According to r²SCAN, ScZr4Zn (C2/c) has a permittivity at 633 nm (ε1) of -5.4 and a permittivity at 633 nm (ε2) of 23.
At the r²SCAN level, Au2AgAl (Imm2) shows a permittivity at 633 nm (ε1) of -17 and a permittivity at 633 nm (ε2) of 15.
According to r²SCAN, Pt3In2Sn2 (C2/m) has a permittivity at 633 nm (ε1) of -4.8 and a permittivity at 633 nm (ε2) of 16.
At the r²SCAN+rVV10 level, Ca2Os2I (P63/mmc) shows a permittivity at 633 nm (ε1) of 5.1 and a permittivity at 633 nm (ε2) of 5.1.